Simulation summary

bare NiSi(010), in the setting Pnma, whose b is the shortest axis, surface Ni atom (bonded to 4 Si, and to Mg of the adsorbate; level with the adsorbate-free surface's top heavy atom) beside reacted MgCp2 (split into C5H5Mg (on Ni) and C5H5 (on Ni and Si)), coverage 0.89 per nm² / r2SCAN ΔSCF on r2SCAN+rVV10 geometries (remark: its lab check passed, but had no case like this; the thin slab distorts; the surface is metastable, as it has a lower form; its calibration, in a metal, may not carry over; other products may be lower) / core-level Ni 2p3/2 binding energy (from the Fermi level, calibrated to one measured line): 853.09 eV
NiAl(110) (clean surface), surface Ni atom (bonded to 6 Al and 4 Ni, and to S of the adsorbate; 0.1 Å above the adsorbate-free surface's top heavy atom) beside intact adsorbed H2S, areal coverage of 1.08 per square nanometer / RPBE ΔSCF on r2SCAN+rVV10 geometries (remark: its lab check passed, but had no case like this) / core-level Ni 2p3/2 binding energy (from the Fermi level, calibrated to one measured line): 852.76 eV / core-level Ni 2p3/2 binding-energy shift (relative to the substrate's own line): -0.11 eV